{"compound": "Ba2CoAuN", "space_group": "P4/mmm", "method": "r2SCAN", "sizes of spin moments (with spin-orbit coupling, Co) [μB]": 1.40}
{"compound": "Ba3Au3Zn8", "space_group": "Immm", "method": "r2SCAN", "mean Bader charge (Ba) [e]": 1.26, "mean Bader charge (Au) [e]": -1.04, "mean Bader charge (Zn) [e]": -0.08}
{"compound": "Ba3Ta2S7", "space_group": "Cmmm", "method": "r²SCAN+rVV10", "absorption of a small sphere in water (400 to 700 nm) [μm²/μm³]": 7.5, "absorption of a small sphere in water (700 to 1350 nm) [μm²/μm³]": 16}
{"compound": "Zr2PtAl3", "space_group": "R-3m", "method": "r2SCAN", "field gradient Vzz (Zr) [×10²¹ V/m²]": -1.69, "field gradient's asymmetry (Zr)": 0.00, "quadrupole coupling size (Zr) [MHz]": 7.18, "highest NQR line (Zr) [MHz]": 2.15, "field gradient Vzz (Al) [×10²¹ V/m²]": -1.08, "field gradient's asymmetry (Al)": 0.80}
{"compound": "Li2BaGeTeS3", "space_group": "Cm", "method": "HSE06", "computed band gap [eV]": 2.38}
{"compound": "Ba2ScGaTe5", "space_group": "Cmc21", "method": "r²SCAN+rVV10 shifted to the HSE06 gap", "refractive index at 589 nm (along a)": 3.37, "refractive index at 589 nm (along b)": 3.10, "refractive index at 589 nm (along c)": 3.08}
{"compound": "CrB-type niobium monoboride", "method": "r2SCAN", "resistivity times mean free path along worst axis [×10⁻¹⁶ Ω m²]": 19.0}
{"compound": "RbKNpO4", "space_group": "I4mm", "method": "r²SCAN shifted to the HSE06 gap", "refractive index at 589 nm (across c)": 1.94, "refractive index at 589 nm (along c)": 1.92}
{"compound": "Sr3Ga2SnSi", "space_group": "Imm2", "method": "r2SCAN", "permittivity at 633 nm (ε1)": 11, "permittivity at 633 nm (ε2)": 13}
{"compound": "La2YTe4", "space_group": "Imma", "method": "r²SCAN+rVV10", "electrons per atom (filled shells, Te 5p)": 4.5, "band centre from the Fermi level (filled shells, Te 5p) [eV]": -3.23}
{"compound": "Pd7AgAs2", "space_group": "I4/mmm", "method": "r2SCAN", "mean interband ε2 from 800 to 2500 nm": 39}
{"compound": "TlSmP2Se6", "space_group": "P21", "method": "r²SCAN+rVV10", "remark": "4f levels left out", "gap slope with pressure [meV/GPa]": -92.1, "computed gap slope with log volume [eV]": 2.65, "computed least direct gap slope with log volume [eV]": 2.14, "hydrostatic bulk modulus [GPa]": 28.8}
{"compound": "RbLiTcBr6", "space_group": "P-31c", "method": "r²SCAN+rVV10", "quadrupole coupling size (Li) [MHz]": 0.0099, "highest NQR line (Li) [MHz]": 0.005, "field gradient Vzz (Tc) [×10²¹ V/m²]": -0.043, "field gradient's asymmetry (Tc)": 0.22, "quadrupole coupling size (Tc) [MHz]": 0.133, "highest NQR line (Tc) [MHz]": 0.022}
{"compound": "InSb2Se3", "space_group": "P-3m1", "method": "r²SCAN+rVV10", "reflectance (450 nm) [%]": 48, "reflectance (550 nm) [%]": 43, "reflectance (633 nm) [%]": 46, "reflectance (650 nm) [%]": 47}
{"compound": "Cs2NbTe3", "space_group": "Cmcm", "method": "r²SCAN+rVV10", "electron density of states mass [m_e]": 2.1, "effective density of conduction states at 300 K [per cm³]": 7.4e+19, "distance to the next conduction band of its spin [eV]": 0.01, "distance to the conduction bottom of the other spin [eV]": 0.09, "hole mass [m_e]": 11, "hole density of states mass [m_e]": 10}
{"compound": "CaMg11Pd", "space_group": "C2/m", "method": "r2SCAN", "electrons per atom (filled shells, Pd 4d)": 9.7, "band centre from the Fermi level (filled shells, Pd 4d) [eV]": -3.12}